When tetragonal Y₂IrAl₄Ge₂ (I4/mmm) is calculated with DFT (r2SCAN), the modulus of rigidity is 66.8 GPa, the E-modulus is 164 GPa, the lateral contraction ratio ν is 0.23, the volumetric mass density is 5.98 g/cm^3, the hydrostatic bulk modulus is 101 GPa and the universal anisotropy index A^U is 0.13.
We ran hybrid DFT (HSE06) on tetragonal Li₂La₂O₂TeSe (P4mm) and found that its computed minimum vertical gap between the valence and conduction bands is 3.06 eV, its computed band gap with SOC is 2.79 eV and its computed min. direct gap (incl. SOC) is 2.79 eV.
When orthorhombic YAuGa (Imm2) is calculated with DFT (r2SCAN), the ε_2^inter(0.5 eV) is 21, the ε_2^inter(0.75 eV) is 30, the ε_2^inter(1 eV) is 26, the ε_2^inter(1.25 eV) is 37, the ε_2^inter(1.5 eV) is 25 and the ε_2^inter(2 eV) is 15.
When HfCoSi (P4/nmm) is calculated with DFT (r2SCAN), the average partial charge on hafnium by Bader partitioning is 1.50 e, the average partial charge on cobalt by Bader partitioning is -0.61 e and the average partial charge on silicon by Bader partitioning is -0.89 e.
When rhombohedral RbIn₂PuBr₆ (R3) is calculated with r2SCAN+U, the net magnetic moment μ is 0.50 μB per atom.
We ran DFT (r2SCAN) on LaRhCN (P4/nmm) and found that its L* (CIELAB colour) is 65, its a* (CIELAB colour) is 2, its b* is -8 and its C* (CIELAB color) is 9.
We ran hybrid DFT (HSE06) on orthorhombic YbCd₃O₄ (Cmmm) and found that its computed energy gap is 0.00 eV.
When cubic Fr₄NaHg₃F₁₂ (Im-3m) is calculated with DFT (r2SCAN), the magnetization is 0.030 T and the spin polarization ratio at the Fermi level is -96 %.